The reaction Mo(CO)6 → Mo(CO)5* + CO* at a full inhibitor layer of benzenethiol (bound by PhSH → C6H5S* + ½ H2; 2.8 per nm²) on bare TiN(100) (1.78 nm² cell) was studied in rev-vdW-DF2//r2SCAN+rVV10 (remark: not checked against measurements; from a constrained structure, not a true saddle; its electronic state is in doubt; the inhibitors move aside, over an unknown barrier), where its transition-state energy relative to the adsorbed state equals 1.50 eV.